Calculated properties

| compound | system | method | remark | calculated energy band gap (counting any defect levels) [eV] |
|---|---|---|---|---|
| vacancy-compensated Ba-doped Pca2₁ Hf0.5Zr0.5O2, Ba on 3.12% of cation sites and vacancies on 1.56% of O sites | (001) thin film under +1% biaxial strain, one quasirandom Zr16Hf15BaO63 supercell | HSE06 on r2SCAN+rVV10 geometries | not checked against measurements | 5.32 |
| rs-GaN with 4.17 cation% Mg and 4.17 cation% Ti | fully relaxed, single Ga44Mg2Ti2N48 SQS | DFT (LDA) | the same calculation in HSE06 missed its lab check | 0.79 |